{"formula": "Ba2Y2Zn3Ag5", "sg": "P1", "xc": "DFT-r2SCAN", "formation energy per atom [eV/atom]": -0.24}
{"formula": "Hf2ZrSSe5", "sg": "Cm", "case": "-2% (001) biaxial strain", "xc": "r2SCAN+D3(BJ)", "remark": "without LO-TO splitting", "highest optical phonon frequency at Γ [1/cm]": 306}
{"formula": "NiAuSn2", "sg": "P-3m1", "xc": "DFT-r2SCAN", "basal-plane resistivity due to electron-phonon scattering at 300 K [uOhm cm]": 8.683, "c-axis resistivity due to electron-phonon scattering at 300 K [uOhm cm]": 20.12, "EPC constant λ": 0.425, "electronic mean free path ℓ at 300 K [nm]": 11.54}
{"formula": "PbSi3CGe3", "sg": "R3m", "xc": "GFN1-xTB (tight binding)", "lowest optical-branch frequency at the BZ center (negative for an imaginary mode) [1/cm]": 42.48}